Computed values

PET-OMat corrected by r²SCAN, by classical dynamics predicts that MoVF₆ (space group C2/m, #12) has a mean coefficient of linear thermal expansion between 300 and 800 K of 19.0 ×10⁻⁶ K⁻¹.